Compound  Symmetry  Case  Functional  Calculated band gap [eV]
ZrTi3O8  C222  -3% uniaxial strain along [001]  DFT (PBEsol)  2.32